First-principles data

Task: estimate the HSE06-D3(BJ)//r2SCAN+rVV10 result for the reaction O-SnBr3* + H2O → O-SnBr2(OH)* + HBr (co-reactant's ligand exchange; following O-H* + SnBr4 → O-SnBr3* + HBr; the grafted Sn is bonded to one O and one OH of the surface) on hydroxylated wurtzite ZnO(0001) (5.6 bridging OH nm⁻²) (1.08 nm² supercell) (remark: r2SCAN+rVV10 missed its lab check on barriers; a lower path may exist; other bonds change too; the barrier may be largely the molecule's release from another site; the polar slab has an unscreened field; the products lie above the transition state; the reference surface relaxed to a lower form; the saddle covers only part of the step; the saddle may be that of another motion).
Answer: activation barrier relative to the adsorbed state 1.05 eV, ETS − E(separated reactants) -0.26 eV and overall energy barrier including desorption (largest rise from any state to a later one) 2.10 eV

Task: estimate the r2SCAN+rVV10 result for HfO2 (polar orthorhombic, No. 29) doped with La and V on 9.38% and 9.38% of the cation sites respectively (zero external stress, random alloy modelled by one Hf26La3V3O64 SQS) (remark: the polar phase is strongly distorted).
Answer: volume/cation 34.53 Å3 and mean displacement of the anions along the polar axis from the cubic fluorite positions 0.180 angstrom

Task: estimate the RPBE on r2SCAN geometries result for substitutional Nb on the Ir site in iridium silicide (IrSi) [Pnma] (remark: not checked against measurements).
Answer: dissolution energy of Nb with elemental bulk Nb and Ir as reference states 0.74 eV

Q: What does harmonic transition-state theory on rev-vdW-DF2 give for the decomposition of surface-bound CH3CH2I to surface-bound C2H5 and I on Rh(111) already carrying 5.0 I adatoms per nm² (supercell area of 1.01 nm²) (remark: this method missed its lab check on clean surfaces' barriers; any barrier to entering the layer is left out)?
A: The log10 of the probability of reaction per impinging gas molecule at 300 °C, provided the layer does not block it is -4.6.

Q: What does transition-state theory on r2SCAN+rVV10 give for the reaction Si-O + H2O → Si-OH + H-O of one molecule with one Si-O bond in TiSi2O6 (amorphous) (representative scissile bond of 1.61 Å, attacked Si center 4-fold coordinated by O, departing O 2-fold by Si with a bond angle of 155°) (remark: not checked against measurements; a learned potential made the glass; other bonds change too; may be several orders of magnitude too high; the search is unsure in glasses with a metal; no tunnelling or back reaction)?
A: The log10 of the rate in s⁻¹, normalized per bond, at the equilibrium gas loading for 1 bar and 25 °C is -16.0.

Task: estimate the r2SCAN+rVV10//rev-vdW-DF2 result for decomposition of adsorbed Mo(CH2CHCHCH2)3 to adsorbed Mo(CH2CHCHCH2)2 and adsorbed CH2CHCHCH2 on Mo(110) with 11.4 preadsorbed O atoms per nm² (supercell area of 1.75 nm²) (remark: the same calculation in rev-vdW-DF2 missed its lab check on clean surfaces' barriers; the layer has a lower arrangement that the search missed; the barrier may be far too high, as the path may not begin at the reactant's lowest pose; the layer rearranges into a higher form than its reference, and a lower one may exist; only an estimate, as no saddle converged).
Answer: forward activation barrier from the adsorbed reactant 1.98 eV

Q: What does HSE06 give for substitutional Al on the Hf site neighboring substitutional Ta on the Hf site in ordered Hf0.5Zr0.5O2 [Pc] (polar orthorhombic phase, Hf and Zr in alternate (001) planes, charge +1, spin 1/2, about C1 symmetry, nucleus: Al with 6 O at 1.91 to 1.98 Å, part of the defect, 1.95 Å from the atom with the most spin)?
A: The e²qQ/h of ²⁷Al is 3.31 MHz, the asymmetry of the EFG tensor is 0.40, the atomic spin population (Voronoi partitioning) is -0.009 electrons, the PAW-sphere s spin population of the atom is -0.003 electrons, the p-orbital spin population in the atom's PAW sphere is -0.004 electrons and the d-orbital spin population in the atom's PAW sphere is -0.001 electrons.

Q: What does HSE06 give for interstitial-type H defect near the boundary of non-crystalline Y2O3 on non-crystalline SiO2 (amorphous SiO2 layer, 2.0 Å away from interface 1, bonded to 1 oxygen when the charge is +1 and to 1 silicon when it is -1) (remark: one site in one model; includes a wider rearrangement of the stack; not converged with the cell's size; this method missed its lab check; includes rebonding)?
A: The ΔQ = (Σ mi ΔR_i²)^½ between charge states +1 and -1 is 18.6 amu^½ Å.